DFT results

Compound & Case & Theory & Remark & S 2p3/2 binding energy (referenced to the vacuum level of the adsorbate-free surface, calibrated to one measured line) [eV] \\
\hline
HfO₂(1̄11) (monoclinic, clean surface) & S atom (bonded to H and C, and to Hf of the surface; donating an H bond to O) of intact adsorbed MeSH, 0.76 nm⁻² coverage & HSE06 ΔSCF on r²SCAN+rVV10 geometries & its lab check passed, but had no case like this; at best metastable, as a reacted form is lower & 168.73 \\